First-principles data

Q: What does HSE06 give for trigonal AsAuGe (space group P3m1, #156)?
A: The formation energy is 0.16 eV/atom.

Q: What does r2SCAN give for ScCuSnS3 (space group Cmc21)?
A: The formation energy is -1.15 eV/atom.

Task: estimate the LAK result for rhombohedral BaIr (space group R-3m, #166).
Answer: formation energy -0.37 eV/atom

Q: What does RPA@r²SCAN give for tI16-B2CO?
A: The formation energy is -1.02 eV/atom.

Q: What does r2SCAN give for cubic Lu4O (space group Pm-3m, #221)?
A: The formation energy is -1.12 eV/atom.

Q: What does SevenNet-l3i5 (machine-learned potential) give for hexagonal AsBiK4Na2 (space group P-6m2, #187)?
A: The formation energy is -0.40 eV/atom.

Q: What does TM give for Cs2NaAlBr6 (space group Fm-3m)?
A: The formation energy is -1.73 eV/atom.

Q: What does RPA@r²SCAN give for tetragonal Ag2Au (space group I4/mmm, #139)?
A: The formation energy is -0.04 eV/atom.

Task: estimate the PET-OMat-S (machine-learned potential) result for BaInAlGe2 (space group P3m1).
Answer: formation energy -0.31 eV/atom

Task: estimate the mBEEF result for ZrTa2NbSi2 (space group Cm) (remark: doubtful: it includes the strain energy of another functional's geometry).
Answer: formation energy -0.54 eV/atom

Q: What does AM05 give for trigonal CGeSi10 (space group P3m1, #156)?
A: The formation energy is 0.18 eV/atom.

Q: What does r²SCAN+SOC give for tetragonal ordered CaIn0.5Ga0.5N (space group P4mm, #99)?
A: The formation energy is -0.77 eV/atom.